Computed values

- a Σ17(334) grain boundary in Mo with S in hole 1 and S in hole 3: LDA (SIESTA, on a learned potential's structure, single-ζ) specific resistance 1.184 fΩ m²
- (10-12) grain boundary in Ru with C in hole 1 and C in hole 3 and its roomy atom taken out, in a 2-fold cell: LDA (SIESTA, unrelaxed, minimal basis) specific resistance 0.4682 fΩ m²
- Σ5(210) grain boundary of Co doped interstitially with B at site 1: LDA (SIESTA, relaxed, single-ζ) specific resistance 0.4965 fΩ m²
- Σ27(115) Cu GB with Si_i in cavity 1: r2SCAN (CP2K, on a learned potential's structure) specific resistance 0.3533 fΩ m²
- Σ11 (113) coincidence site lattice (CSL) boundary in Cu: r2SCAN (our DFT code, on a learned potential's structure) specific resistance 0.06167 fΩ m²
- (20-23) GB in Ru (model 2): r2SCAN (our DFT code, on a learned potential's structure) specific resistance 0.7029 fΩ m²
- Cu Σ19(116) GB with one C atom in interstitial position 1 and another replacing Cu at the open site: LDA (SIESTA, on a learned potential's structure, single-ζ) specific resistance 0.3848 fΩ m²
- Σ3(112) GB of W with P_i at site 1 and S_W at the loose site (2× cell): LDA (CP2K, on a learned potential's structure) specific resistance 1.198 fΩ m²